W thermal ALD on W(110) with WOF4 as the precursor and HCHO as the co-reactant, doses: 10 Pa for 2 s then 100 Pa for 10 s, with 5 s purges by a mean-field microkinetic model on optB88-vdW//rev-vdW-DF2 (worse than guessing on published processes) (remark: this model missed its lab check; saturation is unsure, as dense layers rebuild the surface; no growth of W, with solid C favoured; that may be false, as this functional puts deposition too far uphill) -> net number of W atoms deposited per unit area per cycle at 100 °C 0.00 atoms/nm², net number of W atoms deposited per unit area per cycle at 300 °C 0.00 atoms/nm²